{"compound": "V₄Y₃SmO₁₆", "space_group": "C222", "method": "HSE06", "remark": "4f levels left out", "calculated band gap [eV]": 4.49}
{"compound": "MnKBr₄", "space_group": "P-1", "method": "r²SCAN+U+rVV10", "energy above hull [meV/atom]": 67, "density [g/cm³]": 3.81}
{"compound": "Y₅LuS₆", "space_group": "C2/m", "method": "HSE06", "calculated band gap [eV]": 0.00}
{"compound": "Eu₃Ge₅", "space_group": "Cmcm", "method": "r²SCAN", "states at the Fermi level [per eV per atom]": 0.53}